Ba3CrN3 in P63/m, r2SCAN structure by r2SCAN + Boltzmann transport with a constant mean free path (remark: this method missed its lab check; the structure isn't fully relaxed; a component's sign depends on the scattering that is assumed; so anisotropic that a polycrystal's value can lie far from the mean; numerically unsure, as it hardly conducts in one direction) -> ordinary Hall effect (OHE) coefficient in a weak a-axis magnetic field at 295 K (negative for electrons) -4.32 ×10⁻¹⁰ m³/C, ordinary Hall coefficient R_0 in the low-field limit (T = 295 K, H ∥ c, negative for electrons) 500 ×10⁻¹⁰ m³/C, ordinary R_H at 295 K (low-field limit, directional average, negative if electron-like) 164 ×10⁻¹⁰ m³/C
Y3Ni6Al2 in Im-3m, r2SCAN structure by PBEsol + Boltzmann transport with a constant mean free path (remark: the same calculation in r2SCAN missed its lab check; the mean Hall coefficient's sign depends on the scattering that is assumed) -> low-field Hall coefficient R_0 at T = 295 K 4.06 ×10⁻¹⁰ m³/C
YMg4Cu in Cmmm, r2SCAN structure, axes c < a < b by HSE06 + Boltzmann transport with a constant mean free path (remark: the same calculation in r2SCAN missed its lab check; a component's sign depends on the scattering that is assumed; so anisotropic that a polycrystal's value can lie far from the mean) -> ordinary Hall effect (OHE) coefficient in a weak a-axis magnetic field at 295 K (negative for electrons) -0.372 ×10⁻¹⁰ m³/C, ordinary R_H at 295 K (H ∥ b, low-field limit, negative if electron-like) -0.037 ×10⁻¹⁰ m³/C, ordinary Hall coefficient R_0 in the low-field limit (T = 295 K, H ∥ c, negative for electrons) -4.31 ×10⁻¹⁰ m³/C, ordinary R_H at 295 K (low-field limit, directional average, negative if electron-like) -1.57 ×10⁻¹⁰ m³/C
Ti2Ni2In in P4_2/mnm, No. 136, at the r2SCAN equilibrium geometry by r2SCAN + SOC + Boltzmann transport with a constant mean free path (remark: the same calculation in r2SCAN missed its lab check; so anisotropic that a polycrystal's value can lie far from the mean) -> ordinary Hall effect (OHE) coefficient in a weak a-axis magnetic field at 295 K (negative for electrons) 4.60 ×10⁻¹⁰ m³/C, ordinary Hall coefficient R_0 in the low-field limit (T = 295 K, H ∥ c, negative for electrons) 6.10 ×10⁻¹⁰ m³/C, ordinary R_H at 295 K (low-field limit, directional average, negative if electron-like) 5.10 ×10⁻¹⁰ m³/C
alpha-Al3Y, at the r2SCAN equilibrium geometry by PBEsol + Boltzmann transport with a constant relaxation time (remark: the same calculation in r2SCAN missed its lab check on Hall coefficients for a constant mean free path; so anisotropic that a polycrystal's value can lie far from the mean) -> ordinary Hall effect (OHE) coefficient in a weak a-axis magnetic field at 295 K (negative for electrons) 4.32 ×10⁻¹⁰ m³/C, ordinary Hall coefficient R_0 in the low-field limit (T = 295 K, H ∥ c, negative for electrons) 1.28 ×10⁻¹⁰ m³/C, ordinary R_H at 295 K (low-field limit, directional average, negative if electron-like) 3.31 ×10⁻¹⁰ m³/C
Pd5TlAs in P4/mmm, No. 123, at the r2SCAN equilibrium geometry by HSE06 + Boltzmann transport with a constant relaxation time (remark: the same calculation in r2SCAN missed its lab check on Hall coefficients for a constant mean free path; a component's sign depends on the scattering that is assumed) -> ordinary Hall effect (OHE) coefficient in a weak a-axis magnetic field at 295 K (negative for electrons) 2.80 ×10⁻¹⁰ m³/C, ordinary Hall coefficient R_0 in the low-field limit (T = 295 K, H ∥ c, negative for electrons) 3.99 ×10⁻¹⁰ m³/C, ordinary R_H at 295 K (low-field limit, directional average, negative if electron-like) 3.19 ×10⁻¹⁰ m³/C
L12 CuAu3, at the r2SCAN equilibrium geometry by PBEsol + Boltzmann transport with a constant mean free path (remark: the same calculation in r2SCAN missed its lab check) -> low-field Hall coefficient R_0 at T = 295 K -0.671 ×10⁻¹⁰ m³/C
ZrCo2Si2 in I4/mmm, r2SCAN structure by r2SCAN + Boltzmann transport with a constant relaxation time (remark: this method missed its lab check on Hall coefficients for a constant mean free path) -> ordinary Hall effect (OHE) coefficient in a weak a-axis magnetic field at 295 K (negative for electrons) 1.39 ×10⁻¹⁰ m³/C, ordinary Hall coefficient R_0 in the low-field limit (T = 295 K, H ∥ c, negative for electrons) 1.61 ×10⁻¹⁰ m³/C, ordinary R_H at 295 K (low-field limit, directional average, negative if electron-like) 1.47 ×10⁻¹⁰ m³/C